Calculated properties

crystal, space group, case, functional, remark, result
lanthanum palladium silicide (LaPd6Si4), P-6m2, -, GGA-PBEsol, -, density of states within about 0.4 eV of the Fermi energy 0.441 states/eV per atom
AsGa3InP3, R3m, -, HSE06 hybrid DFT, -, ΔHf -0.42 eV atom⁻¹
Cd2SeTe, P4/nmm, -, r2SCAN meta-GGA, -, density of states within about 0.2 eV of the Fermi energy 0.219 states/eV per atom
InSnBi intermetallic, P3m1, "neutral Sn-site vacancy, 27-atom cell, from the pure elements", DFT-LDA, doubtful: it includes the strain energy of another functional's geometry, energy of formation 0.25 eV
yttrium zirconium nitride (YZr4N4), I4/m, "C substituting for N, 1 in 16", SOGGA11, doubtful: it includes the strain energy of another functional's geometry, substitution energy 1.13 eV
Au, C2/m, -, r2SCAN meta-GGA, -, lattice parameter along the a axis 5.004 Å; unit-cell edge length b 2.896 Å; lattice parameter c 7.468 Å
Ba3YSb3, C2/c, "neutral Y vacancy, 28-atom cell, from the pure elements", GGA-PBEsol, -, energy of formation 3.97 eV
Ga2GeO5, Pnnm, "S substituting for O (site 2 of 4), 1 in 20", HSE06 hybrid DFT, -, lattice parameter along the a axis 8.438 Å; unit-cell edge length b 8.245 Å; lattice parameter c 5.780 Å; ⟨d⟩ from the doped site to its 3 NNs 2.296 Å; relative change in volume per atom 1.920 %
Ti2Co2Cu intermetallic, P4/mbm, "(100) facet, 10.0 Å film", r2SCAN meta-GGA, -, workfunction 3.93 eV
Mg2RuPt9 intermetallic, P4/mmm, -, SCAN, -, density of states within about 0.4 eV of the Fermi energy 0.889 states/eV per atom
AsIRa2, R-3m, -, PET-MAD-S 1.6 (machine-learned potential), -, bulk modulus B0 20 GPa
hafnium iron phosphide (Hf4FeP), P4/mcc, "As substituting for P, 1 in 4", r2SCAN meta-GGA, -, lattice parameter along the a axis 6.262 Å; lattice parameter c 5.566 Å; ⟨d⟩ from the doped site to its 10 NNs 2.807 Å; relative change in volume per atom 1.008 %